First-principles data

With transition-state theory on r²SCAN+rVV10, we obtain for a single W adatom on Ta(110) with Ru in a quarter of its top layer (remark: not checked against measurements; the added element's arrangement is assumed; the prefactor is assumed, and may be tenfold off) an exchange rate per path with a surface atom at 25 °C of 3.8e-07 s⁻¹, an exchange rate per path with a surface atom at 100 °C of 0.0025 s⁻¹, an exchange rate per path with a surface atom at 250 °C of 56 s⁻¹ and an exchange rate per path with a surface atom at 400 °C of 14000 s⁻¹.
With transition-state theory on r²SCAN+rVV10 with PBEsol's prefactor, we obtain for an isolated Co atom adsorbed on Cu(100) covered by two pseudomorphic Ni overlayers (remark: not checked against measurements; the added element's arrangement is assumed; the prefactor is assumed, and may be tenfold off) an exchange rate per path with a surface atom at 25 °C of 0.00019 s⁻¹, an exchange rate per path with a surface atom at 100 °C of 0.36 s⁻¹, an exchange rate per path with a surface atom at 250 °C of 1900 s⁻¹ and an exchange rate per path with a surface atom at 400 °C of 230000 s⁻¹.
With transition-state theory on PBEsol with r²SCAN+rVV10's prefactor, we obtain for a W monomer on Nb(100) (remark: the same calculation in r2SCAN+rVV10 missed its lab check on barriers; the prefactor is assumed, and may be tenfold off) an exchange rate per path with a surface atom at 25 °C of 3.1e-19 s⁻¹, an exchange rate per path with a surface atom at 100 °C of 5.4e-13 s⁻¹, an exchange rate per path with a surface atom at 250 °C of 6.9e-06 s⁻¹ and an exchange rate per path with a surface atom at 400 °C of 0.060 s⁻¹.
With transition-state theory on r²SCAN+rVV10, we obtain for a single W adatom on one layer of pseudomorphic Ru on Mo(110) (remark: not checked against measurements; probably depends on the cell's size; the added element's arrangement is assumed; the prefactor is assumed, and may be tenfold off) an exchange rate per path with a surface atom at 25 °C of 1.8e+06 s⁻¹, an exchange rate per path with a surface atom at 100 °C of 4.6e+07 s⁻¹, an exchange rate per path with a surface atom at 250 °C of 2e+09 s⁻¹ and an exchange rate per path with a surface atom at 400 °C of 1.8e+10 s⁻¹.
Calculations on a single Ag adatom on Fe(100) with transition-state theory on RPBE (remark: the same calculation in r2SCAN+rVV10 missed its lab check on barriers; the prefactor is assumed, and may be tenfold off) yield an exchange rate per path with a surface atom at 25 °C of 0.0039 s⁻¹, an exchange rate per path with a surface atom at 100 °C of 3.4 s⁻¹, an exchange rate per path with a surface atom at 250 °C of 7800 s⁻¹ and an exchange rate per path with a surface atom at 400 °C of 560000 s⁻¹.
Calculations on a Sb monomer on Ag(100) with transition-state theory on r²SCAN+rVV10 (remark: this method missed its lab check on barriers; the prefactor is assumed, and may be tenfold off) yield an exchange rate per path with a surface atom at 25 °C of 2.1 s⁻¹, an exchange rate per path with a surface atom at 100 °C of 560 s⁻¹, an exchange rate per path with a surface atom at 250 °C of 320000 s⁻¹ and an exchange rate per path with a surface atom at 400 °C of 1.1e+07 s⁻¹.